With DFT-PBE, we obtain for tetragonal ordered Ge₀.₂₅Si₀.₇₅O₂ [P4̄m2] (at 3 GPa) a CBM effective mass of 0.59 mₑ.
With GLLB-SC, we obtain for rhombohedral ordered Ga₀.₅Al₀.₅P [R3m] (shear strain of +1.2% between the [0001] and [11̄00] directions) (remark: doubtful) a CBM effective mass of 0.29 mₑ.
With DFT (LDA), we obtain for hexagonal ordered W₀.₅Mo₀.₅O₃ [P6/mmm] (remark: doubtful: the gap is so narrow that the bands may be inverted) a CBM effective mass of 0.22 mₑ.
With DFT (LDA), we obtain for monoclinic Ga₂In₃ScN₆ [Cm] a CBM effective mass of 0.13 mₑ.
Calculations on a nanosheet of GaBCO with DFT-PBEsol yield a CBM effective mass of 0.48 mₑ.
Calculations on zabuyelite (Li₂CO₃) (-0.75% (100) biaxial strain) with GLLB-SC yield a CBM effective mass of 2.81 mₑ.
Calculations on hexagonal perovskite MgCsCl₃ ([0001] axis strained by +1.5%, remaining dimensions unchanged) with r2SCAN+rVV10 yield a CBM effective mass of 0.37 mₑ.
Calculations on monoclinic ordered Hf₀.₅Zr₀.₂₅Ti₀.₂₅O₂ [Pm] ((010)-plane biaxial strain: +4.5%, cell clamped out of plane) with DFT-PBEsol (remark: doubtful) yield a CBM effective mass of 6.22 mₑ.
With DFT-PBE, we obtain for tetragonal Zr₂LaNaO₆ [I4̄2m] (remark: doubtful) a CBM effective mass of 1.22 mₑ.
With DFT-PBE, we obtain for monoclinic GaInO₃ [Cm] (-1.5% (100) biaxial strain) a CBM effective mass of 0.17 mₑ.
With DFT-PBE, we obtain for Dion–Jacobson layered perovskite Nb₂LaCsO₇ ([100] axis strained by +2%, remaining dimensions unchanged) a CBM effective mass of 0.52 mₑ.
With DFT (LDA), we obtain for trigonal Sc₂Ge₂Se₅ [P3̄m1] a CBM effective mass of 0.22 mₑ.
Calculations on monoclinic AlGa₂In₃P₆ [Cm] (lattice parameters set to In₃Ga₂AlAs₆ values) with DFT-PBE (remark: doubtful: the gap is so narrow that the bands may be inverted) yield a CBM effective mass of 0.03 mₑ.
Calculations on cubic CsNaGeCl₆ [F4̄3m] with DFT-PBEsol yield a CBM effective mass of 0.46 mₑ.
With DFT-PBEsol, we obtain for monoclinic CrNaO₂ [C2/m] (+1.5% axial strain in the [001] direction) a CBM effective mass of 1.56 mₑ.
Calculations on YScGaN3 [Imm2] with DFT (r2SCAN) yield a CBM effective mass of 0.38 mₑ.
With PW91, we obtain for rhombohedral Al4C3 [R-3m] (-0.8% biaxial strain in the (0001) plane) a CBM effective mass of 0.35 mₑ.
With DFT (r2SCAN), we obtain for monoclinic VAg₃O₄ [C2/c] (-1.5% (001) biaxial strain) a CBM effective mass of 1.42 mₑ.
Experiment gives unstrained CdS (phase not stated) an electron mass of 0.21 m_e (weighted average over directions). With DFT-PBE, we obtain for zinc-blende CdS (+1.5% (110) biaxial strain) a CBM effective mass of 0.12 mₑ.
Calculations on hexagonal AlBNP [P6̄m2] (lattice parameters set to GaBNP values) with rVV10 yield a CBM effective mass of 0.25 mₑ.
With mBJ, we obtain for triclinic ordered BaHf₀.₇₅Zr₀.₂₅S₃ [P1̄] (-1% axial strain in the [001] direction) a CBM effective mass of 0.45 mₑ.
In the lab, unstrained TiO2 (anatase, I41/amd) shows an electron mass of 1 m_e (smallest effective mass, slightly oxygen-deficient). Calculations on rutile TiO2 [P42/mnm] (+3% biaxial strain in the (001) plane, other dimensions held) with DFT-PBEsol (remark: doubtful) yield a CBM effective mass of 0.84 mₑ.
With DFT-PBEsol, we obtain for tetragonal Ga₂YLaO₆ [P4/mmm] a CBM effective mass of 0.53 mₑ.
With DFT (r2SCAN), we obtain for rhombohedral In₅Cl₉ [R3̄c] (at 6 GPa) a CBM effective mass of 0.48 mₑ.